Q: What does PBEsol ΔSCF on r2SCAN+rVV10 geometries give for a surface Ta atom (bonded to 5 N, and to O of the adsorbate; 0.5 Å below the adsorbate-free surface's top heavy atom; one of 2 alike) beside the adsorbed product of the step MoO2Cl2 → MoO2Cl* + Cl* on bare cubic TaN(100), distorted (coverage 0.65 per nm²) (remark: its lab check passed, but had no case like this; the thin slab distorts; the surface is metastable, as it has a lower form; the program warned about the relaxation's electronic state; the slab is probably too thin, so it may be 0.4 eV off; its calibration, in a metal, may not carry over; the product may have lower forms)?
A: The Ta 4f7/2 core-level binding energy (CLBE, Fermi-level reference, aligned to one measured peak) is 24.06 eV.

Task: estimate the PBEsol ΔSCF on r2SCAN+rVV10 geometries result for a surface Ta atom (bonded to 10 Ta, and to 2 N of the adsorbate; 0.1 Å below the adsorbate-free surface's top heavy atom; one of 2 alike) beside reacted N2O (split into N2 (on Ta) and O (on Ta)) on pristine Ta(110) (areal coverage of 0.81 per square nanometer) (remark: other products may be lower).
Answer: Ta 4f7/2 core-level binding energy (CLBE, Fermi-level reference, aligned to one measured peak) 22.10 eV and ΔBE(Ta 4f7/2) vs. the substrate peak 0.54 eV